Computed values

With r2SCAN+rVV10, we obtain for a Mo atom (bonded to 6 C, and to Pd of the surface) of intact adsorbed Mo(CO)6 on clean Pd(111) surface (coverage = 0.95/nm2) (remark: at best metastable, as a reacted form is lower) a shortest Mo–C bond length of 2.00 Å, a largest bond length d(Mo–C) of 2.38 Å, an adsorbate–surface Mo–Pd bond length of 2.83 Å and a z − z(top heavy atom of the adsorbate-free surface) of 2.4 Å.